Computed values

r2SCAN run on Y4O4(O2)F2 in R-3m, no. 166 finished: ρ_calc = 5.07 g/cm3, ΔE vs. competing phases = 66 meV per atom, crystal binding energy relative to isolated atoms = 6.59 eV per atom
r2SCAN run on NaSrSiTe3 in C2/m finished: ρ_calc = 4.10 g/cm3, ΔE vs. competing phases = 15 meV per atom, crystal binding energy relative to isolated atoms = 3.43 eV per atom
r2SCAN run on alpha-magnesium diphosphate finished: ρ_calc = 3.09 g/cm3, ΔE vs. competing phases = -24 meV per atom, crystal binding energy relative to isolated atoms = 5.51 eV per atom; vs expt.: density 3.058 g/cm³ (monoclinic)
rev-vdW-DF2 run on bismuth sulfide iodide (BiSI) in P-3m1, no. 164 finished: ρ_calc = 6.25 g/cm3; vs expt.: BiSI (paraelectric phase I, Pnma): density 6.6 g/cm³
r2SCAN run on V5ReSi2 in P-4m2, no. 115 finished: ρ_calc = 8.02 g/cm3, ΔE vs. competing phases = -40 meV per atom, crystal binding energy relative to isolated atoms = 5.62 eV per atom, total DOS at the Fermi energy = 0.42 per eV per atom
r2SCAN+rVV10 run on HgCdAs4 in Pc, no. 7 finished: ρ_calc = 6.28 g/cm3, ΔE vs. competing phases = 40 meV per atom, crystal binding energy relative to isolated atoms = 2.41 eV per atom
r2SCAN run on Ba2Ta7O8S2 in I4/mmm finished: ρ_calc = 9.94 g/cm3, ΔE vs. competing phases = 22 meV per atom, crystal binding energy relative to isolated atoms = 7.03 eV per atom, total DOS at the Fermi energy = 0.14 per eV per atom
r2SCAN run on Li2TcO3F3 in P31m, no. 157 finished: ρ_calc = 3.81 g/cm3, ΔE vs. competing phases = -1 meV per atom, crystal binding energy relative to isolated atoms = 4.59 eV per atom